First-principles data

crystal	symmetry	case	functional	result
ReSr₂C₂	#62	(010) surface plane	DFT-PBEsol	surface energy per unit area 1.01 J/m^2
KCuS2	P4/mbm	-	DFT-r2SCAN	E_form -0.70 eV atom⁻¹